Q: What does r2SCAN+rVV10//rev-vdW-DF2 give for cyclo[CCCHCHCH]_ad → CCHCHCHC_ad on the (111) surface of Pt (remark: the same calculation in rev-vdW-DF2 missed its lab check)?
A: The forward activation barrier from the adsorbed reactant is 0.45 eV.

Task: estimate the PBEsol on r2SCAN geometries result for vacancy-mediated migration of germanium in VN [P-6m2] (replacing nitrogen, with a nitrogen-site vacancy as its partner) (remark: not checked against measurements; a structure wasn't relaxed in its final electronic state; activation energies built on it missed their lab check).
Answer: migration energy in the (001) plane 3.62 eV, upper bound on the migration barrier for three-dimensional diffusion 4.79 eV and E_saddle,max (solute hops) − E_min (solute–vacancy pair) 2.35 eV

Q: What does r2SCAN+rVV10//rev-vdW-DF2 give for the dissociation of adsorbed H2O into adsorbed OH and H on CO-precovered Ru(0001) (9.8 CO per nm²) (supercell area of 1.02 nm²) (remark: the same calculation in rev-vdW-DF2 missed its lab check on clean surfaces' barriers)?
A: The forward activation barrier from the adsorbed reactant is 1.48 eV, the reverse barrier referenced to the products adsorbed separately is 1.52 eV and the change in transition-state energy from the clean surface, with both energies relative to the gas is 0.12 eV.

Q: What does r2SCAN ΔSCF on r2SCAN+rVV10 geometries give for an F atom (bonded to Al and Ru of the surface) of reacted SF4 (split into FS (on Ru), F (on Al) and 2 × F (on Al and Ru)) on bare RuAl(110) surface (θ = 1.00 nm⁻²) (remark: not checked against measurements; other products may be lower)?
A: The ΔEB(F 1s) + Φ(adsorbate-free surface), relative to the average over 4 F bonded to S in gaseous SF4 is -5.03 eV, the initial-state part of the F 1s shift (relative to F bonded to S in gaseous SF4, a mean over 4 such atoms, after adding the adsorbate-free surface's work function) is -1.58 eV and the final-state (screening) part of the F 1s shift (relative to F bonded to S in gaseous SF4, a mean over 4 such atoms, after adding the adsorbate-free surface's work function) is -3.45 eV.

Q: What does rev-vdW-DF2 give for the reaction CH2CHNH2* → CHCHNH2* + H* on Al-terminated NiAl(100) (remark: this method missed its lab check)?
A: The forward activation barrier from the adsorbed reactant is 1.30 eV and the transition-state energy referenced to the vapor-phase reactant is -1.29 eV.

Q: What does r2SCAN give for a free-standing 0.68 nm thick (111) film of ScAl [Pm-3m] (7 atomic layers, both faces Al-terminated, 300 K, current along [1-21]) (remark: not checked against measurements)?
A: The ballistic conductance per unit width for a Fermi level shift of -0.2 eV is 3.77 G₀/nm, the ballistic conductance per unit width for a Fermi level shift of -0.1 eV is 2.31 G₀/nm, the ballistic conductance per unit width for a Fermi level shift of +0.1 eV is 3.34 G₀/nm and the ballistic conductance per unit width for a Fermi level shift of +0.2 eV is 2.60 G₀/nm.

Q: What does r2SCAN+rVV10 give for the ligand transfer F* + Si(CH3)4 → CH3* + SiF(CH3)3, which hands CH3 to the added Zr atom (originally bonded to 6 F) on β-ZrF4(100) with one additional formula unit of ZrF4 (1.54 nm² supercell) (remark: this method missed its lab check on barriers; a lower path may exist)?
A: The activation barrier relative to the adsorbed state is 1.53 eV, the transition-state energy relative to the separated reactants is 1.07 eV, the transition-state energy relative to the adsorbed products is 1.20 eV and the effective barrier including desorption, defined as the largest rise from any state to a later state is 1.53 eV.

Q: What does HSE06 give for a complex of zinc replacing aluminum and carbon replacing oxygen in α-Al2O3 (charge 0, spin 1/2, about C1 symmetry, nucleus: Al with 5 O at 1.85 to 1.99 Å and 1 C at 2.04 Å, 2.04 Å from the atom with the most spin) (remark: this charge is never the stable one; the isotropic part lacks core polarization)?
A: The smallest-magnitude principal component of A(²⁷Al) is 40.9 MHz, the intermediate-magnitude principal value of the ²⁷Al hyperfine tensor is 41.6 MHz and the largest-magnitude principal component of A(²⁷Al) is 62.6 MHz.

Q: What does PBE0-D3(BJ) on r2SCAN+rVV10 geometries give for the reaction Si-H + H2S → Si-SH + H2 of one molecule with one Si-H bond in hydrogenated amorphous silicon, with 10% H (modelled as H12Si108) (at one 1.49 Å bond picked as typical, with the attacked Si bonded to 1 H and 3 Si, and the leaving H to 1 Si) (remark: the same calculation in r2SCAN+rVV10 missed its lab check on reaction energies; a learned potential made the glass; some cells of the glass have a lower form)?
A: The reaction energy (relative to the gas-phase molecule and pristine glass, by-product in the gas phase, negative if exothermic) is 0.15 eV.

Task: estimate the HSE06 result for a complex of a silicon-on-nitrogen antisite defect and aluminum replacing silicon in beta-Si3N4 [P63/m] (charge +1, spin 1/2, on the N site with 3 Si at a mean 1.73 Å, about C1 symmetry, nucleus: Si with 1 N at 1.92 Å, 2 Si at 2.21 Å and 1 Al at 2.49 Å, part of the defect and with the most spin) (remark: this charge is never the stable one; the isotropic part lacks core polarization).
Answer: ²⁹Si Fermi contact term -260 MHz and ²⁹Si anisotropic hyperfine parameter b (with A∥ = a + 2b) -73.3 MHz

Task: estimate the RPBE result for CO adsorbed on the bare W2N(001) surface (tetragonal, β-Mo2N structure) (intact molecule, surface coverage 0.68 nm^-2) (remark: the same calculation in r2SCAN+rVV10 missed its lab check; the surface is metastable, as it has a lower form).
Answer: E_slab+ads − E_slab − E_ads,free -1.67 eV

Q: What does r2SCAN give for P substituting for Si at the coincidence interface of C54 TiSi2(001) with Ti-terminated TiN(111) (substituting on the most open Si site, one solute atom per 1.38 nm², matched at 7:19 surface cells, rotated by 4.2°, TiN strained by -3.1% and -3.6%, with a the shortest axis and c the longest) (remark: not checked against measurements; an idealized interface, with no sites tried inside the TiN; may not be fully relaxed; the host has moments that may be an artifact; the interface was relaxed in a higher electronic state)?
A: The segregation energy relative to a substitutional site in bulk TiSi2 (negative = favorable segregation) is -0.02 eV.

Q: What does ωB97M-V with measured sublimation enthalpies give for the reaction Ir(hfac)(CO)2(g) + 15/4 O2(g) → Ir(s) + 3 CF2O(g) + 4 CO2(g) + 1/2 H2O(g) (hfac: hexafluoroacetylacetonate) (remark: this method missed its lab check)?
A: The ΔrH(298 K) is -16.71 eV.

Q: What does HSE06-D3(BJ)//r2SCAN+rVV10 with a CCSD(T) cluster correction give for the reaction GeH3* + H* → GeH2* + H2(g) (elimination from an adsorbed fragment; the group's H leaves with the other site's H) at two bonded surface atoms (Ge-GeH3 and Ge-H) on otherwise hydrogen-covered germanium (110) surface (1.36 nm² supercell) (remark: not checked against measurements; other bonds change too)?
A: The energy barrier of the reverse surface reaction, from adsorbed products is 0.33 eV.

Task: estimate the HSE06 at r2SCAN's lattice result for S on As's site next to Sn on Ga's site in zinc-blende GaAs [F-43m] (charge 0, C3v symmetry) (remark: the structure may be metastable in r2SCAN).
Answer: ⟨d(S–Ga)⟩ (defect S, 3 neighbors, 64-site cell, 1 k-point) 2.363 Å

Q: What does r2SCAN+rVV10 give for a surface O atom (bonded to H and Si, and to Mg of the adsorbate; donating an H bond to O; 0.1 Å below the adsorbate-free surface's top heavy atom) beside intact adsorbed bis(N,N'-diisopropylacetamidinato)magnesium on (101)-oriented α-cristobalite SiO2 with a single-silanol surface concentration of 4.9 × 10¹⁴ cm⁻² (θ = 0.61 nm⁻²) (remark: at best metastable, as a reacted form is lower)?
A: The O–H bond length is 0.99 Å, the O–Si bond length is 1.66 Å, the surface–adsorbate O–Mg bond length is 2.12 Å and the H···A contact length of the donated hydrogen bond (A = O) is 1.80 Å.

Q: What does PBEsol ΔSCF on r2SCAN+rVV10 geometries give for a surface Ta atom (bonded to H and 10 Ta; level with the adsorbate-free surface's top heavy atom; one of 5 alike) beside reacted Si2H6 (split into H2Si2 (on Ta) and 4 × H (on Ta)) on adsorbate-free Ta(110) (θ = 0.81 nm⁻²) (remark: its lab check passed, but had no case like this; other products may be lower)?
A: The Ta 4f7/2 BE (vs. EF, one-point calibration to experiment) is 21.87 eV and the ΔBE(Ta 4f7/2) vs. the substrate peak is 0.30 eV.

Task: estimate the HISS result for a •N≡Si2Ga dangling bond with an added H, near the interface of Si3N4 on polar-face Al0.25Ga0.75N (Al0.25Ga0.75N(0001) metal face/a-Si3N4 interface 1, 1.1 Å into the Si3N4) (remark: one site in one model; a lower structure may be missing; not checked against measurements).
Answer: hydrogen binding energy (positive when bound, relative to the free atom) for a charge-conserving reaction at q = 0 4.32 eV, H removal energy referenced to the free atom at EF = (Ec + Ev)/2 of Al0.25Ga0.75N (positive if bound) 4.16 eV and BE w.r.t. free H atom (positive = bound, EF at Al0.25Ga0.75N CB edge) 1.86 eV

Task: estimate the r2SCAN+rVV10 result for o-HfO2 (Pca2_1) anion-doped with S on 3.12% of the anion sublattice (fully relaxed Hf32O62S2 supercell) (remark: not checked against measurements).
Answer: BH 220 GPa and shear modulus G (VRH) 112 GPa

Q: What does r2SCAN give for an O atom (bonded to 4 In; 2.78 Å from the defect) at interstitial H (charge +1; as a hydroxyl; nearest metals Zn at 2.5 Å, In at 2.7 Å, In at 2.8 Å, In at 2.8 Å and In at 3.4 Å) in amorphous In-Ga-Zn oxide (In:Ga:Zn = 10:1:1) (remark: not checked against measurements; a learned potential made the glass; without the cell's charged background, about 0.2 eV higher per unit of positive charge; with the core hole its sign may differ)?
A: The initial-state contribution to the O 1s binding energy shift from the average over O atoms in the defect-free film is 0.19 eV and the initial-state contribution to the O 1s binding energy shift, referenced to the same atom with no defect present is 0.10 eV.

Q: What does DD-PBE0 on HSE06 geometries give for gold replacing gallium in β-Ga2O3 [C2/m] (charge -1, spin 1/2, on the Ga site with 6 O at a mean 2.00 Å, about C1 symmetry, nucleus: Ga with 6 O at 1.94 to 2.10 Å, 3.16 Å from the atom with the most spin) (remark: the isotropic part lacks core polarization)?
A: The ⁶⁹Ga isotropic hyperfine coupling is -20.1 MHz and the Ga-69 dipolar hyperfine constant A_dip (A∥ = A_iso + 2A_dip) is -0.27 MHz.

Q: What does PBEsol give for the band of the bend of OH bonded to Ga and In (one mode per cell) at the reacting site before the step O-H* + SiH3(NiPr2) → O-SiH3* + HNiPr2 on amorphous InGaZnO4 with 6.9 OH per nm² (1.2 nm² cell) (remark: not checked against measurements; one small patch, and a learned potential made the glass; rough, from few k-points)?
A: The infrared band strength per cell, summed over the two in-plane axes is 140 km/mol.

Task: estimate the r2SCAN with half a core hole result for an O atom (of a hydroxyl; neighbours Zn at 2.18 Å (which has 5 O), In at 2.24 Å (5 O), In at 2.25 Å (5 O); H at 0.986 Å; 0.99 Å from the defect) at interstitial H (charge +1; as a hydroxyl; nearest metals Zn at 2.3 Å, Zn at 2.3 Å, Zn at 2.6 Å, In at 2.6 Å and In at 2.8 Å) in amorphous In-Zn oxide (In:Zn = 1:1) (remark: such values missed their lab check; a learned potential made the glass).
Answer: O K-edge absorption onset shift relative to the same atom without the defect 1.76 eV and change in oxygen K-edge X-ray absorption centroid energy from that of the same atom without the defect 1.48 eV

Task: estimate the LAK on r2SCAN geometries result for a Ga atom (bonded to 4 O; to 5 O without the defect; 3.31 Å from the defect) at an O vacancy with one H 2.3 Å away (charge -1; as H on metal; the missing O was bonded to 1 In and 3 Ga; the metals nearest to the vacant site are Ga at 1.6 Å, Ga at 1.7 Å, Ga at 2.3 Å, In at 2.7 Å and Ga at 3.3 Å) in amorphous In-Ga mixed oxide with a molar In-to-Ga ratio of 1:2 (remark: such values missed their lab check; a learned potential made the glass; metals trap two of the electrons, and in HSE06 such forms are almost never as stable as charge +1).
Answer: C_Q(⁷¹Ga) -14.3 MHz

Q: What does r2SCAN give for vacancy-mediated migration of beryllium in Ti2CN [I41/amd] (ordered alloy, substitutional on the Ti site, paired with a Ti vacancy)?
A: The Bader charge on Be in the most stable configuration is 1.71 e, the Be magnetic moment in the lowest-energy configuration is 0 μB, the relaxation volume in the lowest-energy state is -3.3 Å³, the minimum Be-N distance in the ground state is 1.69 Å and the minimum Be-C distance in the ground state is 1.78 Å.

Q: What does r2SCAN+rVV10//rev-vdW-DF2 give for NO* on Mo(110) at an acac precoverage of 2.3 nm⁻² (1.75 nm² cell, acac: acetylacetonate) (remark: the same calculation in rev-vdW-DF2 missed its lab check on clean surfaces; the layer has a lower arrangement that the search missed)?
A: The chemisorption or physisorption energy (negative if bound) is -3.79 eV.

Task: estimate the RPBE//rev-vdW-DF2 result for Si2Cl6 adsorbed on Si-terminated IrSi(011) (axes b < a < c) precovered with 2.5 CH2CHCH2 per nm² (supercell area of 1.57 nm²) (remark: the same calculation in rev-vdW-DF2 missed its lab check on clean surfaces).
Answer: chemisorption or physisorption energy (negative if bound) 0.39 eV and adsorption energy difference from the bare surface (positive if weaker) -0.01 eV

Q: What does ωB97X-D3(BJ) give for the gas-phase ligand exchange Sc(Me-amd)Cp2 + BH3 → ScHCp2 + BH2N(C(CH3)(NCH3))(CH3) (Me-amd: N,N'-dimethylacetamidinate)?
A: The S(TS) − ΣS(isolated starting reactants) at 298 K and 1 bar for step 2 of 2 on the singlet path is -182.7 J/(mol K) and the ZPE correction to the TS enthalpy relative to the isolated reactants (singlet surface, step 2 of 2) is 12.0 kJ/mol.

Task: estimate the RPBE result for Cl diffusion along the coincidence interface of Cu(111) with N-terminated wurtzite AlN(000-1) (matched at 13:9 surface cells, rotated by 13.9°, AlN strained by -2.2% and -2.2%) (remark: the same calculation in r2SCAN missed its lab check; an idealized interface; the cell's two interfaces act on each other across the thin layer).
Answer: energy of the segregated solute minus that at its most stable site in bulk Cu -1.33 eV

Task: estimate the r2SCAN+rVV10 result for a stack of two α-In2Se3-type In2S3 quintuple layers in the AbBcA BaCcB configuration with their tetrahedrally coordinated sides at the outer surfaces (biaxial strain of -2%, stacking sequence read from the bottom up, capital letters denote anions) (remark: not checked against measurements; a layer's own planes slip at some shifts, so it may keep its form only by symmetry).
Answer: valence band maximum at 0.17 of the way from Γ to M relative to the upper vacuum level -5.592 eV, layer-resolved VBM weight (layer 1, numbered bottom to top) 50 %, layer-resolved VBM weight (layer 2, numbered bottom to top) 50 %, zone-center conduction-band minimum (CBM) measured from the upper-surface vacuum level -4.056 eV, share of the CBM partial charge density in layer 1 from the bottom 51 % and share of the CBM partial charge density in layer 2 from the bottom 49 %

Q: What does RPBE on rescaled r2SCAN geometries give for a free-standing 0.35 nm thick (111) film of Al2Au [Fm-3m] (slab of 3 atomic planes cleaved to leave Al 0.87 Å above the underlying Au plane on each face, conduction along [1-21] at 300 K) (remark: not checked against measurements)?
A: The ballistic conductance per unit width G/W is 4.38 G₀/nm, the ballistic electrical conductance divided by cross-section area is 0.965 ×10¹⁵ S/m², the bulk-normalized ballistic conductance per area is 1.33 and the electrical conductivity normalized to the bulk value for the same constant relaxation time is 1.31.

Q: What does r2SCAN give for an O atom (of a hydroxyl; neighbours Ga at 1.91 Å (which has 4 O), Zn at 2.19 Å (4 O), In at 2.37 Å (6 O); H at 0.989 Å; 0.99 Å from the defect) at interstitial H (charge +1; as a hydroxyl; nearest metals Ga at 2.3 Å, Zn at 2.3 Å, Ga at 2.4 Å, Ga at 2.5 Å and In at 2.8 Å) in amorphous In-Ga-Zn-O (In:Ga:Zn = 1:4:1) (remark: not checked against measurements; a learned potential made the glass; without the cell's charged background, about 0.2 eV higher per unit of positive charge; with the core hole its sign may differ)?
A: The initial-state contribution to the O 1s binding energy shift from the average over O atoms in the defect-free film is 0.91 eV and the initial-state contribution to the O 1s binding energy shift, referenced to the same atom with no defect present is 1.61 eV.